Simulation summary

Calculations on the (11-20) face of NiAs-type chromium antimonide (8.0 Å film) with SevenNet-l3i5 (machine-learned potential) yield a surface energy of 1.09 J/m2.
With optB88-vdW, we obtain for the (010) face of AlGa2As3 (Imm2) (6.1 Å film) an ionization energy of 5.35 eV.